[PET-OMat-S (machine-learned potential)] MnMoFe2 (Immm): elastic stiffness coefficient c44 = 119.3 GPa, Voigt-Reuss-Hill Poisson ratio ν_VRH = 0.311, vL (polycrystal) = 5.583 km s⁻¹, speed of sound (shear waves, polycrystal) = 2.924 km s⁻¹, Debye temperature (elastic) = 420.7 K
[DFT-r2SCAN] Zr6FeSb2 (P-62m), Ti substituting for Zr (13-fold site), 5.56% Ti: a-axis length = 7.795 Å, lattice constant c = 3.603 Å, avg. dopant–NN distance (13 neighbors) = 3.199 Å, change in average atomic volume = -0.858 %
[SCAN+rVV10] PdPtTe2Se2 (Pc), phosphorus at the tellurium position (P_Te) (next to 1 Pd, 2 Pt and 1 Se), 1 in 8: calculated occupied-unoccupied gap = 0.000 eV
[HSE06+D3(BJ)] SnVSe4 (C2/m), freestanding sheet, 2 layers: highest spin magnetic moment among all atomic sites = 1.591 Bohr magnetons
[DFT-HSE06] SrInAlTe4 (P4/nbm): calculated lowest direct bandgap = 1.775 eV
[HISS] Mo4S5Se2Te (Pm), freestanding sheet, 3 layers (remark: doubtful): E_vac − E_CBM = 3.67 eV
[PET-OMat-S (machine-learned potential)] AlAu2 (010) surface (Cmc2_1), 4.4 Å film: surface energy γ = 0.86 J m-2
[DFT-r2SCAN] GaIn5S8 (I-4), neutral indium self-interstitial (In_i), 28-atom cell, from the pure elements: E_f = 1.30 eV
[DFT-r2SCAN] Mo3Nb2S7Se3, freestanding sheet (remark: doubtful): ionization potential (IP) = 6.07 eV
[DFT (LDA)] TaKO3 (Pm-3m): bulk modulus = 224 GPa; vs lab value: bulk modulus = 230 GPa
[PBEsol+U] chalcopyrite-type CuPN2, molybdenum at the phosphorus position (Mo_P), 25% Mo: total magnetic moment per cell = 0.917 Bohr magnetons
[OFR2] Ga2SeS (Pmn2_1): calculated lowest direct bandgap = 1.500 eV
[DFT-PBEsol] YCo2Zn (R3m), (11-20) surface, 8.0 Å film: work function Φ = 4.02 eV
[DFT (LDA)] Rh5Sc6Ge (001) surface (Immm), 13.7 Å film: work function Φ = 3.46 eV
[DFT (LDA)] AlAu2Pd2 (101) surface (I4/mmm), 8.6 Å film: surface energy γ = 2.05 J m-2
[r2SCAN+SOC] NbW2 (P-3m1), (0001) surface, 11.0 Å film: DOS near EF (about ±0.2 eV) = 0.805 states/eV per atom
[DFT-r2SCAN] MoCs2O2S2 (001) surface (C2/c), 13.1 Å film: E_vac − E_CBM = 3.07 eV
[HSE12s] Mg3S2Se (100) surface (Immm), 7.4 Å film: calculated bandgap = 2.59 eV
[DFT-PBEsol] Mo3RuFe8 (P3m1), neutral Fe vacancy (site 4 of 4), 36-atom cell, from the pure elements: E_f = 1.91 eV
[vdW-DF-cx] Pd2SrP4, film, in (100) orientation,, about 10 Å thick (on the ordered crystal's own axes), with Sb for the outermost P: work function Φ = 3.90 eV
[DFT-HSE06] CaBa8 (110) surface (I4/mmm), 9.0 Å film (remark: doubtful: it includes the strain energy of another functional's geometry): surface energy γ = 0.29 J m-2
[optPBE-vdW] Pt4BaSi4 (100) surface (I4/m), 12.7 Å film (remark: doubtful: it includes the strain energy of another functional's geometry): surface energy γ = 1.25 J m-2
[SOGGA] Nb14RuPt (Cmmm), neutral H interstitial, 32-atom cell: DOS near EF (about ±0.4 eV) = 0.900 states/eV per atom
[DFT-HSE06] InCdSbS (11-20) surface (R3m), 4.4 Å film (remark: doubtful: it includes the strain energy of another functional's geometry): surface energy γ = 0.26 J m-2